DFT results

Ge2NiSiSr (I4mm, #107); DFT-r2SCAN; cell volume per atom: 18.3 Å3/atom
BrCs2I5Zr (I4mm, #107); r2SCAN+rVV10; cell volume per atom: 42.2 Å3/atom
Co3GaMn2 (Cmmm, #65); DFT-r2SCAN; cell volume per atom: 11.8 Å3/atom
Cu3SSe2 (Cmcm, #63); DFT-r2SCAN; cell volume per atom: 18.5 Å3/atom
Ga3Mg4Pd (P4/mmm, #123); DFT-r2SCAN; cell volume per atom: 17.6 Å3/atom
HfN4Pu2U (P2/m, #10); DFT-r2SCAN; cell volume per atom: 14.1 Å3/atom
YMgPd4Al2 (R-3m); DFT-r2SCAN; cell volume per atom: 16.8 Å3/atom
CoNV3 (Cmcm, #63); DFT-r2SCAN; cell volume per atom: 11.1 Å3/atom
Zr(SeO4)2 (Pnma); DFT-r2SCAN; cell volume per atom: 13.2 Å3/atom
BCo2PY (I4mm, #107); DFT-r2SCAN; cell volume per atom: 12.7 Å3/atom
Sc4Pd15Bi (P4/mmm); DFT-r2SCAN; cell volume per atom: 16.0 Å3/atom
CaFS2Sn (P4/nmm, #129); r2SCAN+rVV10; cell volume per atom: 19.8 Å3/atom